DFT results

Within DFT (r2SCAN), TbPd2Si (Pnma) is found to have an ε1 at 633 nm of 1.9 and an ε2 at 633 nm of 23.